| compound | space group | system | theory | remark | binding energy to the dislocation in charge state 0 (positive = attractive) [eV] |
|---|---|---|---|---|---|
| cubic GaAs | #216 | phosphorus on the arsenic sublattice at the As-core 90° Shockley partial dislocation, Burgers vector 1/6⟨112⟩, line along ⟨110⟩, glide plane (111), core structure: glide set, with the double-period reconstruction, one defect per 16.0 Å of line | dielectric-dependent r2SCAN hybrid on r2SCAN geometries | the same calculation in r2SCAN missed its lab check in Si | 0.16 |